Crystal & Symmetry & Case & Functional & Work function [eV] \\
\hline
Zr$_{6}$In$_{2}$N & Fm$\bar{3}$m, cubic & (111) slab, 5.1 Å slab & optPBE-vdW & 4.2 \\